Calculated properties

Crystal & Space group & Method & Result \\
\hline
PtZn2 & Immm & DFT-r2SCAN & enthalpy of formation -0.48 eV/atom \\
FePtP & P4/nmm, no. 129 & DFT-r2SCAN & bare conduction-electron plasma energy E$_{p}$ 2.27 eV; minimum unscreened ħω_p over polarizations 1.23 eV; lowest plasmon frequency 22.40 eV; solar absorptivity of the opaque material 49 %; visible light transmission (VLT) through a 10 nm film 27 %; bandwidth of hyperbolic dispersion 0.00 eV \\